{"formula": "α-Al2O3", "sg": "R-3c", "case": "Pt on Al's site, charge 0, spin 1/2, about C1 symmetry, nucleus: O with 3 Al at 1.87 to 2.04 Å and 1 Pt at 2.03 Å, 2.03 Å from the atom with the most spin", "xc": "HSE06 hybrid DFT", "isotropic ¹⁷O hyperfine coupling a [MHz]": -13.7, "axial ¹⁷O hyperfine coupling b (A∥ = a + 2b) [MHz]": -3.69, "quadrupole coupling eQVzz/h of ¹⁷O [MHz]": -4.33, "field-gradient asymmetry η": 0.74, "net spin on the atom (in its Voronoi cell) [electrons]": 0.016, "net s spin on the atom (in its PAW sphere) [electrons]": 0.002}
{"formula": "monoclinic HfO2", "sg": "P21/c", "case": "Al on Hf's site next to Y on Hf's site, charge -1, spin 1/2, about C1 symmetry, nucleus: O with 3 Hf at 2.10 to 2.15 Å and 1 O at 2.17 Å, 2.17 Å from the atom with the most spin", "xc": "PBEsol on HSE06 geometries", "remark": "this charge is never the stable one", "isotropic ¹⁷O hyperfine coupling a [MHz]": -49.3, "axial ¹⁷O hyperfine coupling b (A∥ = a + 2b) [MHz]": -64.8, "quadrupole coupling eQVzz/h of ¹⁷O [MHz]": -5.42, "net spin on the atom (in its Voronoi cell) [electrons]": 0.408}
{"formula": "monoclinic ZrO₂", "sg": "P2₁/c, #14", "case": "Os_{Zr}, charge +1, spin 3/2, about C1 symmetry, nucleus: O with 1 Os at 1.94 Å and 2 Zr at 2.12 to 2.13 Å, 1.94 Å from the atom with the most spin", "xc": "HSE06 hybrid DFT", "isotropic ¹⁷O hyperfine coupling a [MHz]": -3.43, "axial ¹⁷O hyperfine coupling b (A∥ = a + 2b) [MHz]": -3.82, "quadrupole coupling eQVzz/h of ¹⁷O [MHz]": -4.11, "field-gradient asymmetry η": 0.39, "net spin on the atom (in its Voronoi cell) [electrons]": 0.107, "net s spin on the atom (in its PAW sphere) [electrons]": 0.002}
{"formula": "ordered Hf₀.₅Zr₀.₅O₂", "sg": "Pc, #7", "case": "Rh_{Hf}, polar orthorhombic phase, Hf and Zr in alternate (001) planes, charge -2, spin 1/2, about C1 symmetry, nucleus: O with 2 Zr at 1.96 to 2.05 Å and 1 Rh at 2.26 Å, 2.26 Å from the atom with the most spin", "xc": "r2SCAN on HSE06 geometries", "remark": "in a test radical the isotropic part was over 25% off the all-electron value", "isotropic ¹⁷O hyperfine coupling a [MHz]": -69.7, "axial ¹⁷O hyperfine coupling b (A∥ = a + 2b) [MHz]": -14.8}